Simulation summary

ScRh2Si [I4/mmm], (100) surface, 8.2 Å film / HSE (remark: doubtful: it includes the strain energy of another functional's geometry) / surface energy: 1.71 J/m²
TaO (tantalum(II) oxide) [Pm-3m, no. 221], (110)-oriented surface, 9.9 Å thick layer / AM05 (remark: doubtful: it includes the strain energy of another functional's geometry) / surface energy: 2.99 J/m²
B$_2$CoFeLa (100) [I-4m2, no. 119], 5.4 Å thick layer / r²SCAN / surface energy: 2.50 J/m²
BeMgTe$_3$Zn (11-20) [P3m1, no. 156], 6.4 Å thick layer / r²SCAN / surface energy: 0.33 J/m²
Co$_5$Fe$_3$ (11-20) [P3m1, no. 156], 4.9 Å thick layer / r²SCAN / surface energy: 2.19 J/m²
Al$_3$Ga$_8$ (100) [C2/m, no. 12], 12.8 Å thick layer / GGA-PBEsol / surface energy: 0.73 J/m²
Li$_2$NaSb (110) [Fm-3m, no. 225], 21.5 Å thick layer / r2SCAN+rVV10 (remark: doubtful: it includes the strain energy of another functional's geometry) / surface energy: 0.65 J/m²
AgLaOSe (100) [P4/nmm, no. 129], 8.2 Å thick layer / GGA-PBEsol / surface energy: 0.86 J/m²